Computed values

| Crystal | Space group | System | Method | Average DOS within approximately ±0.4 eV of the Fermi level [states/eV per atom] |
|---|---|---|---|---|
| ScHf3Al8 | P3m1 | - | optB88-vdW | 0.419 |
| Y3Ru3Zn8 | C2/m | substitutional gold on the ruthenium site (AuRu) (8-fold site), 1 in 6 | HSE | 0.494 |
| ScTaCr4 | F-43m | - | LDA | 0.688 |
| PtNiCu6 | C2/m | neutral platinum on the copper site (PtCu) (next to 8 Cu, 1 Ni and 3 Pt), 32-atom cell | HISS | 0.254 |